DFT-PBEsol predicts that Cd substituting for Bi in Ca5Bi3 in P63/mcm (1 in 12) has a mean density of states in a window of roughly ±0.4 eV centred on EF of 0.390 states/eV per atom.